r²SCAN+rVV10 run on monoclinic Bi32 Ca15 O64 Pb1 (C2/m) finished: calculated band gap Eg = 1.65 eV
r2SCAN run on tetragonal Ga3 La1 Zn1 (I-4m2) finished: E_f = -0.59 eV per atom
r2SCAN run on triclinic In1 O24 Sc7 Y8 (P-1), (20-3) surface finished: surface formation energy = 1.39 J/m²
r2SCAN run on trigonal Fe5 Ge1 (P-3m1), (01-12) surface finished: surface formation energy = 2.06 J/m²
r2SCAN run on orthorhombic Ba1 Cu8 Ho8 Pb7 (Fmm2), no spin finished: E_f = -0.28 eV per atom
RPBE run on Ba3Ir4In4 (I-43m), compare: mixture finished: volume calculated with the RPBE functional = 27.21 Å3/atom, formation energy computed using the RPBE functional = -0.295 eV per atom
the study of doping limits (r²SCAN, against HSE06's band edges) run on CaAl2Si2-type BaCd2As2 finished: n-type doping limit below the CBM = -0.37 eV, EF − EV at the p-type doping limit = -0.60 eV, min(n-type doping limit below CBM, p-type doping limit above VBM) = -0.60 eV
r2SCAN run on monoclinic Hg1 Ir2 Tb2 (C2/c), neutral terbium-site vacancy (V_Tb), Tb-rich finished: formation enthalpy = 3.98 eV
r2SCAN run on orthorhombic Co1 Ga1 Zr1 (Imma), neutral zirconium-site vacancy (V_Zr), Zr-rich finished: formation enthalpy = 2.17 eV
r2SCAN run on rhombohedral Mo5 Ta2 (R-3m), (0001) surface finished: surface formation energy = 3.09 J/m²
r2SCAN run on orthorhombic Co2 Fe1 Ge3 (Pmma) finished: ρ = 7.81 g/cm3, energy relative to competing phases = 112 meV/atom, cohesive energy per atom = 4.32 eV per atom, density of states at the Fermi level = 0.45 per eV per atom
r²SCAN+rVV10 run on tetragonal Ag1 S2 Yb1 (I41/amd), (100) surface finished: surface formation energy = 0.74 J/m²
r²SCAN+rVV10 run on CrVSe3 (P21/m), neutral Se vacancy, Se-rich finished: formation enthalpy = 2.94 eV
HSE06 run on monoclinic B2 S4 Sr1 (P21/c) finished: calculated lowest direct bandgap = 3.83 eV, ρ = 2.96 g/cm3, energy relative to competing phases = -26 meV/atom
r²SCAN+rVV10 run on orthorhombic F7 Nb1 O1 Se1 (Pnma), (021) surface (remark: perhaps lowered by a distortion) finished: surface formation energy = 0.19 J/m²
r2SCAN run on Ca4Mn2O7 (Cmce) finished: elongation of the Wulff shape = 1.11, equilibrium morphology flatness = 1.13, relative area of the most exposed facet family in the Wulff construction = 35 %, weighted surface energy of the Wulff shape = 0.937 J/m², formation energy E_f of 5 nm NPs = -2.717 eV per atom, particle sphericity from the Wulff construction = 0.85
HSEsol run on orthorhombic ordered In0.2Al0.8Sb (Imm2) finished: E_f = -0.25 eV per atom
r2SCAN run on hexagonal Ge7 Na2 Rh12 (P-6) finished: E_f = -0.50 eV per atom
HSE06 run on triclinic Cr1 O48 Si23 (P1) finished: calculated band gap Eg = 4.19 eV
HSE06 run on Mg8ZnN6 (C2/m) finished: calculated band gap Eg = 2.28 eV
r²SCANh run on monoclinic Al27 As18 Cu8 Se18 Tl1 (Pm), no spin finished: calculated band gap Eg = 1.69 eV
r2SCAN run on PtCdAl2 (Cmcm), (010) surface finished: vacuum work function = 3.72 eV
B3LYP run on cubic Mg26 Ni1 Se27 (Fm-3m) finished: calculated band gap Eg = 2.53 eV
optB86b-vdW run on orthorhombic I1 S1 Y1 (Pmmn) finished: ρ = 4.09 g/cm3, energy relative to competing phases = 5 meV/atom [lab value: I1 S1 Y1 (hexagonal): density 4.03 g/cm³ (X-ray density)]